DFT results

revTPSS run on monoclinic Ca2Ag2Bi2Se3S3 in No. 6, at the lattice parameters of Sr2Ag2Bi2Se3S3 finished: calculated lowest direct bandgap = 0.963 eV